DFT results

Within DFT-r2SCAN, rhombohedral NaFeS$_{3}$ in R$\bar{3}$, rhombohedral (under biaxial strain of -2% in the (0001) plane) is found to have a total energy per atom referenced to zero strain of 6.890 meV per atom and an average of the two in-plane principal stresses (tension taken as positive) of -2.930 GPa.

Within DFT-HSE06, tetragonal Ag$_{2}$GaAlS$_{4}$ in I$\bar{4}$, tetragonal is found to have a theoretical smallest direct gap of 2.713 eV.

monoclinic Nb$_{2}$Ta$_{2}$CN$_{3}$ in Pm, monoclinic was studied in SevenNet-l3i5 (machine-learned potential) (remark: without LO-TO splitting), where its maximum zone-center phonon frequency (no LO-TO splitting) equals 660 cm-1.

Within DFT-HSE06, tetragonal Ti$_{2}$Ir in I4/mmm, tetragonal is found to have a lowest zone-centre optic mode frequency (negative when imaginary) of 179.3 cm-1.